Calculated properties

## orthorhombic Pt3TiO8 [Pmc21], temperature: 300, grain: 50
Boltzmann equation in PET-MAD, on a structure that the potential relaxed and DFT didn't results
share of the lattice thermal conductivity that is tunnelling between modes at 300 K by the Boltzmann equation in a learned potential: 0.77 %
share of the heat-carrying phonons' scattering that is by four-phonon collisions at 300 K by the Boltzmann equation in a learned potential: 3.8 %
free path beyond which half of the heat is carried at 300 K by the Boltzmann equation in a learned potential: 129.5 nm
lattice thermal conductivity along a at 300 K by the Boltzmann equation in a learned potential: 41.18 W/(m K)
lattice thermal conductivity along b at 300 K by the Boltzmann equation in a learned potential: 14.88 W/(m K)
lattice thermal conductivity along c at 300 K by the Boltzmann equation in a learned potential: 25.99 W/(m K)

## trigonal AcZrNbO6 [P-31c]
PBE0 results
formation energy: -3.36 eV/atom